Calculated properties

Formula; System; Method; Remark; Result
Mo((CH3)3CN)(N(CH3)2) adsorbed on Si-terminated tetragonal MoSi2(112); -; rev-vdW-DF2; -; "net atoms-in-molecules (AIM) charge of the adsorbate -1.12 e; ΔWF on adsorption, 1.24 nm² per adsorbate -0.98 eV; upper end of the adsorbate's harmonic vibrational spectrum 3012 cm⁻¹"
CCHC(ads) on CH3C-precovered Rh(111) with a CH3C areal density of 4.0 × 10^14 cm⁻²; surface cell area 1.01 nm²; rev-vdW-DF2; -; "net atoms-in-molecules (AIM) charge of the adsorbate -0.66 e; ΔΦ_ads -0.10 eV; upper end of the adsorbate's harmonic vibrational spectrum 3019 cm⁻¹"
atomic Ni adsorbed on Al/Ni-terminated NiAl(110) precovered with 6.4 Al(CH3) per nm²; surface cell area 0.94 nm²; rev-vdW-DF2; -; "net atoms-in-molecules (AIM) charge of the adsorbate -2.53 e; ΔΦ_ads 0.28 eV; upper end of the adsorbate's harmonic vibrational spectrum 217 cm⁻¹"
cyclo[CH2CH2CH2CHCH2CH2CHCH] adsorbed on Si-terminated IrSi(011) (axes b < a < c); -; rev-vdW-DF2; -; "net atoms-in-molecules (AIM) charge of the adsorbate -1.24 e; ΔWF on adsorption, 1.57 nm² per adsorbate -0.43 eV; upper end of the adsorbate's harmonic vibrational spectrum 2957 cm⁻¹"
1,3-dimethylimidazol-2-ylidene adsorbed on bare Ru(0001); coverage 0.99 × 10¹⁴ cm⁻², molecular state; r2SCAN+rVV10; -; "net QTAIM charge of the adsorbate -0.50 e; change in work function on adsorption (ΔΦ) -1.55 eV"
MoO2* on Si-precovered Mo(110), 16.9 Si nm⁻²; surface cell area 1.12 nm²; rev-vdW-DF2; -; "net atoms-in-molecules (AIM) charge of the adsorbate -0.83 e; ΔΦ_ads 0.42 eV; upper end of the adsorbate's harmonic vibrational spectrum 948 cm⁻¹"
Co2(CO)8 adsorbed on hydroxylated α-Al2O3(0001) with 15.3 × 10¹⁴ bridging OH per cm²; coverage 0.73 × 10¹⁴ cm⁻², molecular state; r2SCAN+rVV10; -; "net QTAIM charge of the adsorbate -0.01 e; change in vacuum level on adsorption -0.16 eV"
SiCl4 on fluorinated TiO2(101) (anatase) carrying 5.2 terminal F and 5.2 bridging F per square nanometre; coverage 0.86 × 10¹⁴ cm⁻², molecular state; r2SCAN+rVV10; -; "net QTAIM charge of the adsorbate 0.03 e; change in vacuum level on adsorption -0.08 eV"
Cu(111) with adsorbed HCOO; -; rev-vdW-DF2; -; "net atoms-in-molecules (AIM) charge of the adsorbate -0.63 e; ΔWF on adsorption, 0.9 nm² per adsorbate -0.14 eV; upper end of the adsorbate's harmonic vibrational spectrum 2919 cm⁻¹"
SiH2(NHtBu)2 adsorbed on hydroxylated bixbyite Y2O3(111), with 3.1 bridging OH per nm²; coverage 0.52 × 10¹⁴ cm⁻², molecular state; r2SCAN+rVV10; -; "net QTAIM charge of the adsorbate 0.01 e; change in vacuum level on adsorption 0.16 eV"
benzotriazole adsorbed on β-Si3N4(0001) with 6.0 NH2 and 6.0 NH per nm²; coverage 0.67 × 10¹⁴ cm⁻², molecular state; r2SCAN+rVV10; -; "net QTAIM charge of the adsorbate -0.06 e; change in vacuum level on adsorption 0.61 eV"
atomic N adsorbed on Ir(111); -; rev-vdW-DF2; -; "net atoms-in-molecules (AIM) charge of the adsorbate -0.75 e; ΔWF on adsorption, 1.03 nm² per adsorbate 0.02 eV; upper end of the adsorbate's harmonic vibrational spectrum 535 cm⁻¹"
H2O adsorbate on Al-terminated RuAl(100) bearing 20.5 O atoms nm⁻²; surface cell area 1.07 nm²; rev-vdW-DF2; "the surface itself rearranges; the layer has a lower arrangement that the search missed; may include a further rebuilding of the surface"; "net atoms-in-molecules (AIM) charge of the adsorbate -0.04 e; ΔΦ_ads -0.52 eV; upper end of the adsorbate's harmonic vibrational spectrum 3622 cm⁻¹"
Co(CO)3(NO) on unpassivated, bare W(110); coverage 0.88 × 10¹⁴ cm⁻², molecular state; r2SCAN+rVV10; -; "net QTAIM charge of the adsorbate -3.14 e; change in work function on adsorption (ΔΦ) 0.28 eV"
NbF5 on the (101) face of low-cristobalite SiO2 bearing 4.9 single silanol groups per nm²; coverage 0.61 × 10¹⁴ cm⁻², molecular state; r2SCAN+rVV10; -; "net QTAIM charge of the adsorbate -0.08 e; change in vacuum level on adsorption 0.23 eV"
H2O on amorphous HfO2 with 6.7 OH/nm²; coverage 0.84 × 10¹⁴ cm⁻², molecular state; r2SCAN+rVV10; one small patch, and a learned potential made the glass; "net QTAIM charge of the adsorbate 0.01 e; change in vacuum level on adsorption -0.30 eV"